Within PBEsol, TiSi3C4 (P3m1) is found to have a lowest optical-branch frequency at the BZ center (negative for an imaginary mode) of 106.4 cm⁻¹, an average electronic part of the relative permittivity of 10.20 and a direction-averaged n(0) of 3.193.
Within MACE-MPA-0 (machine-learned potential), Mn3CoSn8 (P422) is found to have a lowest optical-branch frequency at the BZ center (negative for an imaginary mode) of 66.47 cm⁻¹.
α-V2O5 (Pmmn) was studied in PET-MAD-S 1.6+D3(BJ) (machine-learned potential), where its lowest optical-branch frequency at the BZ center (negative for an imaginary mode) equals 63.75 cm⁻¹.
Within PBEsol, zinc indium gallium oxide (Zn4InGaO7) (P63/mmc) (-3.6% (11-20) biaxial strain) is found to have a lowest optical-branch frequency at the BZ center (negative for an imaginary mode) of 22.13 cm⁻¹.
Within PBEsol, SbInF6 (R-3) (same cell size and shape as SbRhF6) is found to have a lowest optical-branch frequency at the BZ center (negative for an imaginary mode) of 76.68 cm⁻¹.
Within rVV10, mercury fluoride (HgF) (I4/mmm) is found to have a lowest optical-branch frequency at the BZ center (negative for an imaginary mode) of 43.02 cm⁻¹.
Within PBEsol, rock-salt InSe (Fm-3m) (+0.75% biaxial strain in the (001) plane) is found to have a lowest optical-branch frequency at the BZ center (negative for an imaginary mode) of 90.91 cm⁻¹.
Within vdW-DF3-opt1, ordered Mg0.5Hg0.5Te (P-4m2) (+1% (001) biaxial strain) is found to have a lowest optical-branch frequency at the BZ center (negative for an imaginary mode) of 27.29 cm⁻¹.